Computed values

According to transition-state theory on HSE06-D3(BJ)//r2SCAN+rVV10, the etch step (*Ge)2SiCl2 + HCl(g) → (*Ge)SiCl3 + *GeH (HCl breaking the Si-Ge back bond; once the site has reacted with 1 Cl2) on Si0.5Ge0.5(100)-2×1 with one Cl saturating the dangling bond of each dimer atom (Si site with initial bond lengths Si-Cl 2.03, 2.09 Å and Si-Ge 2.37, 2.43 Å, breaking the 2.37 Å bond, 1.22 nm² cell) (remark: r2SCAN+rVV10 missed its lab check on barriers; a lower path may exist; includes the strain of a crowded layer; one random arrangement of the alloy; other bonds change too) has a log base 10 of the number of barrier crossings per second per open site from the gas at 25 °C and 1 Torr of -24.2, a log base 10 of the number of barrier crossings per second per open site from the gas at 250 °C and 1 Torr of -12.8, a log base 10 of the number of barrier crossings per second per open site from the gas at 600 °C and 1 Torr of -6.7, a common logarithm of the rate coefficient in s⁻¹ for crossing the barrier from the adsorbed state at 25 °C of -18.1 and a common logarithm of the rate coefficient in s⁻¹ for crossing the barrier from the adsorbed state at 250 °C of -5.7.